| Compound | Symmetry | System | Functional | Result |
|---|---|---|---|---|
| BiTa29N50 | Amm2 | (010) surface | r2SCAN | surface energy 1.5 J m⁻² |
| rhombohedral BeSi<sub>2</sub>Te | R3m | - | r2SCAN+rVV10 | atomic volume 21 Å³ per atom |